Within r²SCAN+rVV10, bismuth oxysulfide in Pnnm is found to have a modulus of rigidity of 26 GPa and an E-modulus of 69 GPa.
Within r2SCAN, CaCuAs2 in Pnma is found to have a modulus of rigidity of 28 GPa and an E-modulus of 74 GPa.
Within r²SCAN+U, Ga2Al2Sb2O9 in Pbam is found to have a modulus of rigidity of 68 GPa and an E-modulus of 170 GPa.
Within r2SCAN, Pr4GaSe3 in R-3m is found to have a modulus of rigidity of 32 GPa and an E-modulus of 84 GPa.
Within r2SCAN, Lu4MgGe4 in Pnma is found to have a modulus of rigidity of 45 GPa and an E-modulus of 115 GPa.
TiVGaC in P-3m1 was studied in r2SCAN, where its modulus of rigidity equals 129 GPa and its E-modulus equals 309 GPa.
Within r2SCAN, α-beryllium hydride in Ibam is found to have a modulus of rigidity of 26 GPa and an E-modulus of 60 GPa.
Y4Pd3Al16 in P4/mmm was studied in PBEsol, where its modulus of rigidity equals 61 GPa and its E-modulus equals 151 GPa.
Hf3GeN in Cmcm was studied in r2SCAN, where its modulus of rigidity equals 102 GPa and its E-modulus equals 259 GPa.
Within r2SCAN, Zr3AlC in Cmcm is found to have a modulus of rigidity of 94 GPa and an E-modulus of 228 GPa.
YAlC in Cmcm was studied in r2SCAN, where its modulus of rigidity equals 74 GPa and its E-modulus equals 181 GPa.
Within r²SCAN+rVV10, Bi3InTe4 in R-3m is found to have a modulus of rigidity of 13 GPa and an E-modulus of 35 GPa.
Within r2SCAN, HfCuCd2 in I4/mmm is found to have a modulus of rigidity of 44 GPa and an E-modulus of 116 GPa.
Sr(SH)Br in P63mc was studied in r²SCAN+rVV10, where its modulus of rigidity equals 8 GPa and its E-modulus equals 21 GPa.
Within PBEsol, LaMgGa in P-62m is found to have a modulus of rigidity of 35 GPa and an E-modulus of 87 GPa.
Within r²SCAN+rVV10, Pb2Sb2Te4S in P-3m1 is found to have a modulus of rigidity of 22 GPa and an E-modulus of 55 GPa.